DFT results

[TASK on r2SCAN geometries] P-4m2 phase of InAlP2 with zinc substituted for 6.25% of its indium atoms (6.8×10²⁰ dopants per cm³), neutral dopants arranged periodically in an ordered alloy, fixed undoped r2SCAN cell, without spin-orbit interaction (remark: not checked against measurements): doping-induced valence band edge shift (aligned at the host cores) = 0.081 eV, unfolded weight at the valence band edge Ev = 98 %, Zn character of the VBM = 2.4 %, EC(doped) − EC(undoped) with the host cores aligned = 0.069 eV, spectral weight retained by the conduction band edge = 100 %, percentage contribution of zinc to the conduction band minimum (CBM) = 1.1 %